Calculated properties

* trigonal Co1 O6 Pb1 Pu1 (space group #163): r²SCAN+U nearest neighbours (Co–O) 1.92 Å, nearest neighbours (Pu–O) 2.01 Å, nearest neighbours (Pb–O) 2.51 Å
* tetragonal Ba1 Ca1 Ni1 Sr2 (space group #123): r2SCAN meta-GGA volume 43.7 Å³/atom
* orthorhombic Ga1 In2 Rh3 (space group #65): r2SCAN meta-GGA states at the Fermi level 0.31 per eV per atom
* triclinic C12H8MnN6O5 (space group #2): r²SCAN+rVV10 gap slope with pressure -122 meV/GPa, calculated gap slope with log volume 3.06 eV, calculated least direct gap slope with log volume 2.93 eV, log moment slope with log volume -0.01, hydrostatic bulk modulus 25.2 GPa
* orthorhombic Fr2 Ge1 Zn1 (space group #63): r2SCAN meta-GGA electron density of states mass 0.15 m_e, effective density of conduction states at 300 K 1.5e+18 per cm³, distance to the next conduction band 0.31 eV, hole mass 0.70 m_e, hole density of states mass 0.82 m_e, effective density of valence states at 300 K 1.9e+19 per cm³
* tetragonal Gd1 Rh1 Si3 (space group #107): r2SCAN meta-GGA resistivity times mean free path along worst axis 27.1 ×10⁻¹⁶ Ω m²
* orthorhombic Ba1 O3 Se1 (space group #62): r2SCAN meta-GGA volume 17.5 Å³/atom
* VCo5Ir6 (space group Immm): r2SCAN meta-GGA mean Bader charge (V) 1.35 e, mean Bader charge (Co) 0.43 e, mean Bader charge (Ir) -0.58 e